{"formula": "SnPd14Ti", "sg": "P4/mmm", "case": "neutral vacant Pd site (Va_Pd) (site 5 of 5), supercell of 32 atoms", "xc": "optPBE-vdW", "density of states within about 0.4 eV of the Fermi energy [states/eV per atom]": 0.980}
{"formula": "FeLa2LiO6", "sg": "R-3", "xc": "PBEsol+DMFT", "remark": "not the ground state", "largest screened d-shell local moment in the paramagnetic phase [μ_B]": 2.843, "maximum short-time (τ = 0) d-shell moment [μ_B]": 3.108}